Calculations on WTaN2 in Amm2, #38 with PBEsol yield a density of states within about 0.4 eV of the Fermi level of 0.375 states/eV per atom.
Calculations on MoWS2Te2 in Pm, #6 ([010] axis strained uniaxially by +1.6%) with PBE+D3(BJ) yield a density of states within about 0.4 eV of the Fermi level of 0.319 states/eV per atom, an energy relative to the unstrained cell of 2.063 meV/atom and a uniaxial stress, positive in tension of 1.840 GPa.